Simulation summary

We ran HSE06 on a neutral Al-on-Ti antisite in TiAl7 (P2/m) (32-atom cell) and found that its DOS within ~0.4 eV of EF is 0.372 states/eV per atom.